Ca2Pd3AuGa4 (P-4m2, tetragonal), neutral Au on the Ca site (AuCa), 30-atom host supercell, chemical potentials taken from the elemental phases | SevenNet-0 (machine-learned potential) | formation energy 2.06 eV
Ag2Cu3Al8 (Cmmm), neutral Ag-on-Cu antisite (14-fold site), 26-atom cell, from the pure elements | rMS-RPBEl (remark: doubtful: it includes the strain energy of another functional's geometry) | formation energy 0.66 eV
Ti2CuAl3 (R-3m, rhombohedral), neutral Ti on the Cu site (TiCu), 48-atom host supercell, chemical potentials taken from the elemental phases | PET-OMat-S (machine-learned potential) | formation energy 1.29 eV
MgNbRuIr (F-43m, cubic), neutral Ru monovacancy (VRu), 32-atom host supercell, chemical potentials taken from the elemental phases | r2SCAN meta-GGA | formation energy 1.77 eV
niobium gallium carbide (Nb2GaC) (R3m, rhombohedral), neutral Ga monovacancy (VGa), 28-atom host supercell, chemical potentials taken from the elemental phases | DFT (PBEsol) | formation energy 3.01 eV
Mg2HfIn (P4/mmm, tetragonal), neutral interstitial In (In_i), 32-atom host supercell, chemical potentials taken from the elemental phases | DFT (PBEsol) (remark: doubtful) | formation energy 2.21 eV
IrAg2CuAl4 (P3m1, trigonal), neutral Ag on the Al site (AgAl) (next to 3 Ir), 32-atom host supercell, chemical potentials taken from the elemental phases | TM (remark: doubtful: it includes the strain energy of another functional's geometry) | formation energy 1.76 eV
GaGe2Sb (I-42d), neutral Sb vacancy, 32-atom cell, from the pure elements | r2SCAN meta-GGA | formation energy 3.12 eV
NaSrVF6 (P312, trigonal), neutral interstitial F (F_i), 27-atom host supercell, chemical potentials taken from the elemental phases | HSE06 hybrid DFT (remark: doubtful: it includes the strain energy of another functional's geometry) | formation energy -0.83 eV
Bi2Sb4S2Te7 (P3m1, trigonal), neutral Te monovacancy (VTe) (site 3 of 7), 45-atom host supercell, chemical potentials taken from the elemental phases | rVV10 | formation energy 1.36 eV
YCu4Ga (Cmmm), neutral Cu vacancy (6-fold site), 36-atom cell, from the pure elements | HSE06 hybrid DFT (remark: doubtful: it includes the strain energy of another functional's geometry) | formation energy 0.90 eV
TiTaIr2Co4 (Pmm2, orthorhombic), neutral Ta on the Ir site (TaIr) (next to 6 Co, 2 Ir, 2 Ta and 2 Ti), 32-atom host supercell, chemical potentials taken from the elemental phases | r2SCAN meta-GGA | formation energy 1.12 eV
Sr3Zn3Al (P-1, triclinic), neutral Zn on the Sr site (ZnSr) (7-fold site), 28-atom host supercell, chemical potentials taken from the elemental phases | HSE06 hybrid DFT (remark: doubtful: it includes the strain energy of another functional's geometry) | formation energy 0.71 eV
Ga3AlP2As2 (Fmm2), neutral Ga vacancy (site 1 of 2), 32-atom cell, from the pure elements | PET-OMat-S (machine-learned potential) | formation energy 3.65 eV
Sc3GaN (Pm-3m, cubic), neutral N monovacancy (VN), 35-atom host supercell, chemical potentials taken from the elemental phases | PET-OMAD-S (machine-learned potential) | formation energy 5.12 eV
KNaMg2P2 (P4mm), neutral Na-on-Mg antisite, 24-atom cell, from the pure elements | DFT-LDA (remark: doubtful: it includes the strain energy of another functional's geometry) | formation energy 1.73 eV
ordered In0.75Al0.25P0.875Sb0.125 (R3m, rhombohedral), neutral P on the In site (PIn) (site 4 of 6), 48-atom host supercell, chemical potentials taken from the elemental phases | DFT-LDA (remark: doubtful: it includes the strain energy of another functional's geometry) | formation energy 0.98 eV
La4Zn3Bi8 (Fmm2, orthorhombic), neutral La on the Zn site (LaZn) (site 1 of 2), 30-atom host supercell, chemical potentials taken from the elemental phases | PET-OMAD-S (machine-learned potential) | formation energy 0.05 eV
YAgAl2 (C2/m, monoclinic), neutral Al monovacancy (VAl), 36-atom host supercell, chemical potentials taken from the elemental phases | PET-MAD-S 1.6 (machine-learned potential) | formation energy 1.74 eV
Zr10Ga6C (P-31m, trigonal), neutral Zr monovacancy (VZr) (site 1 of 3), 34-atom host supercell, chemical potentials taken from the elemental phases | HSE06 hybrid DFT (remark: doubtful: it includes the strain energy of another functional's geometry) | formation energy 3.11 eV
La2Pt3InSi4 (P-4m2, tetragonal), neutral La monovacancy (VLa), 30-atom host supercell, chemical potentials taken from the elemental phases | r2SCAN meta-GGA | formation energy 4.72 eV
Ba6RhSb2 (P31m, trigonal), neutral Ba monovacancy (VBa) (12-fold site), 27-atom host supercell, chemical potentials taken from the elemental phases | HSE06 hybrid DFT (remark: doubtful: it includes the strain energy of another functional's geometry) | formation energy -0.15 eV
Zr4CuC2 (Cmcm, orthorhombic), neutral B in an interstitial position (B_i), 28-atom host supercell, chemical potentials taken from the elemental phases | HSE06 hybrid DFT (remark: doubtful: it includes the strain energy of another functional's geometry) | formation energy 0.98 eV
LiFePb2O6 (R3, rhombohedral), neutral O monovacancy (VO) (next to 1 Fe), 40-atom host supercell, chemical potentials taken from the elemental phases | HSE06 hybrid DFT (remark: doubtful: it includes the strain energy of another functional's geometry) | formation energy 0.56 eV